Computed values

O40SnSr15W8 (P1, #1), carriers: both | HSE06 with spin-orbit coupling where it matters, averaged at 300 K, over all directions | average hole effective mass (HSE06): 32.53 m0
PbI2 (Pnnm) | HSE06 with spin-orbit coupling where it matters, averaged at 300 K, over all directions | average hole effective mass (HSE06): 0.82 m0
Mg3O4Zn (I4/mmm, #139), carriers: holes | HSE06 with spin-orbit coupling where it matters, averaged at 300 K, over all directions | average hole effective mass (HSE06): 0.83 m0
Al2As2TeZn (Pca21, #29) | HSE06 with spin-orbit coupling where it matters, averaged at 300 K, over all directions | average hole effective mass (HSE06): 0.62 m0
BeMg2Te4Zn (Pmn21, #31), carriers: holes | HSE06 with spin-orbit coupling where it matters, averaged at 300 K, over all directions | average hole effective mass (HSE06): 0.61 m0
Cd2BeTe3 (Cmc21), carriers: holes | HSE06 with spin-orbit coupling where it matters, averaged at 300 K, over all directions | average hole effective mass (HSE06): 0.48 m0
BeS2Zn (Pmn21, #31) | HSE06 with spin-orbit coupling where it matters, averaged at 300 K, over all directions | average hole effective mass (HSE06): 0.67 m0
orthorhombic Cu8S6Si | HSE06 with spin-orbit coupling where it matters, averaged at 300 K, over all directions | average hole effective mass (HSE06): 1.40 m0
AgCuMgSiTe3Se (Pc) | HSE06 with spin-orbit coupling where it matters, averaged at 300 K, over all directions | average hole effective mass (HSE06): 0.56 m0
Be3TeSe2 (Cmc21), carriers: holes | HSE06 with spin-orbit coupling where it matters, averaged at 300 K, over all directions | average hole effective mass (HSE06): 0.55 m0
Be4Ca3F2P4 (I4/mmm, #139), carriers: holes | HSE06 with spin-orbit coupling where it matters, averaged at 300 K, over all directions | average hole effective mass (HSE06): 0.55 m0
rock-salt calcium sulfide, carriers: holes | HSE06 with spin-orbit coupling where it matters, averaged at 300 K, over all directions | average hole effective mass (HSE06): 0.85 m0
BeCdTe2 (P3m1, #156) | HSE06 with spin-orbit coupling where it matters, averaged at 300 K, over all directions | average hole effective mass (HSE06): 0.34 m0
Be3Se4Zn (Pmm2, #25) | HSE06 with spin-orbit coupling where it matters, averaged at 300 K, over all directions | average hole effective mass (HSE06): 0.54 m0
AsO3Tl3 (R3m, #160) | HSE06 with spin-orbit coupling where it matters, averaged at 300 K, over all directions | average hole effective mass (HSE06): 0.87 m0
CdZnBe2Te4 (I-4) | HSE06 with spin-orbit coupling where it matters, averaged at 300 K, over all directions | average hole effective mass (HSE06): 0.46 m0
BaIr2S4 (P21/m), carriers: holes | HSE06 with spin-orbit coupling where it matters, averaged at 300 K, over all directions | average hole effective mass (HSE06): 1.17 m0
SrPbS2 (R-3m) | HSE06 with spin-orbit coupling where it matters, averaged at 300 K, over all directions | average hole effective mass (HSE06): 0.41 m0
AlBe2CN (P63/mmc, #194) | HSE06 with spin-orbit coupling where it matters, averaged at 300 K, over all directions | average hole effective mass (HSE06): 0.44 m0
MgZnBe2Se3S (Pm) | HSE06 with spin-orbit coupling where it matters, averaged at 300 K, over all directions | average hole effective mass (HSE06): 0.54 m0
ZnBe2S3 (Imm2) | HSE06 with spin-orbit coupling where it matters, averaged at 300 K, over all directions | average hole effective mass (HSE06): 0.61 m0
BeCdSe2 (Pna21, #33), carriers: holes | HSE06 with spin-orbit coupling where it matters, averaged at 300 K | average hole effective mass (HSE06): 0.72 m0
AlIn2Mg3P3SSe2 (Pmn21, #31) | HSE06 with spin-orbit coupling where it matters, averaged at 300 K, over all directions | average hole effective mass (HSE06): 0.40 m0
AgAlBeTe4Zn (I-4, #82) | HSE06 with spin-orbit coupling where it matters, averaged at 300 K, over all directions | average hole effective mass (HSE06): 0.54 m0